Computed values

| Crystal | Space group | System | Functional | Remark | ⁹⁵Mo nuclear quadrupole coupling constant [MHz] |
|---|---|---|---|---|---|
| monoclinic hafnium oxide | P2₁/c | Mo interstitial, charge +3, spin 1/2, about C1 symmetry, nucleus: Mo with 7 O at 2.03 to 2.29 Å and 1 Hf at 2.50 Å, part of the defect and with the most spin | r²SCAN on HSE06 geometries | not checked against measurements; the sign means little, as η is near 1 | -8.55 |